formula	symmetry	case	theory	magnetization M [μB per atom]
CoMgTi2	F-43m, #216	lattice fixed to that of Mn2CoMg	DFT-PBEsol	0.27